When K3Ag3As2 (space group R-3m) is calculated with PET-OMat-S (machine-learned potential), the Voigt–Reuss–Hill shear modulus is 8.53 GPa, the Young's modulus E in the Hill approximation is 22.70 GPa, the C11 is 37.01 GPa, the C12 is 10.19 GPa, the C13 is 16.33 GPa and the C33 is 43.01 GPa.

We ran r2SCAN meta-GGA on Cr3Fe (space group R-3m) and found that its V/N is 11.4 Å³ per atom.

When a platinum atom occupying a nickel lattice site in monoclinic RhNiCu$_{2}$Al$_{4}$ (space group #5) (1 out of 4) is calculated with r2SCAN+rVV10, the ΔE$_{sub}$ is -0.66 eV.

When the (100) facet of monoclinic AgAuCuSn (space group #11) (10.2-Å-thick slab) is calculated with HSE06 hybrid DFT, the calculated band gap is 0.00 eV.

We ran DFT (PBEsol) on the (001) facet of orthorhombic Nb$_{6}$Mo$_{5}$Ru (space group #71) (13.5-Å-thick slab) and found that its calculated band gap is 0.00 eV.

We ran PET-OMat-S (machine-learned potential) on orthorhombic Pu$_{2}$RuOsB$_{8}$ (space group #38) (remark: not the ground state) and found that its Voigt–Reuss–Hill shear modulus is 173.6 GPa, its Young's modulus E in the Hill approximation is 414.3 GPa, its highest Gamma-point phonon wavenumber of the calculated cell is 855.9 cm-1, its mixing enthalpy with respect to Cmmm PuOsB$_{4}$ and Cmmm PuRuB$_{4}$ is -1.406 meV/atom, its Poisson's ratio (Voigt–Reuss–Hill average) is 0.193 and its longitudinal sound velocity v$_{l}$ (polycrystalline) is 6.249 km/s.

We ran HSE12 on Ti7Co3 (space group P63mc) and found that its electronic density of states near the Fermi level (within about 0.4 eV) is 0.732 states/eV per atom.

We ran DFT (PBEsol) on orthorhombic MgCd$_{2}$Ga (space group #63) (remark: doubtful) and found that its average nearest-neighbor distance is 2.900 angstrom and its cell parameter along the c axis is 9.205 angstrom.

When Pt8Ag3PdGe4 (space group Cm) is calculated with r2SCAN meta-GGA, the V/N is 15.9 Å³ per atom.

When the (11$\bar{2}$0) facet of rhombohedral Sc$_{2}$InS (space group #166) (7.1-Å-thick slab) is calculated with HISS (remark: doubtful: it includes the strain energy of another functional's geometry), the specific surface energy is 1.21 J m-2.

We ran r2SCAN meta-GGA on tetragonal MnPd$_{14}$Ag (space group #123) and found that its electronic density of states near the Fermi level (within about 0.4 eV) is 1.149 states/eV per atom, its spin polarisation in the vicinity of the Fermi level is -19.77 % and its largest single-site spin moment (m$_{max}$) is 4.303 μ_B.

We ran r2SCAN meta-GGA on Ni3In (space group P63/mmc) and found that its a-axis lattice constant is 5.288 angstrom and its cell parameter along the c axis is 4.185 angstrom. In experiments on it, a = 5.32, c = 4.24 Å (Ni3Sn type).

We ran MACE-MPA-0 (machine-learned potential) on tetragonal Ti$_{2}$NiPd$_{5}$ (space group #139) and found that its bulk modulus is 191 GPa.

When a 2D sheet of tetragonal Cu$_{2}$MoSe$_{4}$ (space group #121) (3-layer) is calculated with r2SCAN+rVV10, the cleavage energy E$_{cl}$ is 0.36 J m-2.

When a neutral Sc vacancy (site 2 of 2) in Sc3GaAl2N6 (space group P-3m1) (48-atom cell) is calculated with DFT (PBEsol) (remark: doubtful: the moment doesn't fit the electron count, so bands are partly filled on this k-mesh), the net magnetic moment of the simulation cell (spin only) is 1.401 μ_B and the largest single-site spin moment (m$_{max}$) is 0.117 μ_B.

When a neutral In-on-Mn antisite (site 1 of 2) in InMn2GaO6 (space group R3) (40-atom cell) is calculated with DFT (PBEsol), the net magnetic moment of the simulation cell (spin only) is 28 μ_B and the largest single-site spin moment (m$_{max}$) is 3.768 μ_B.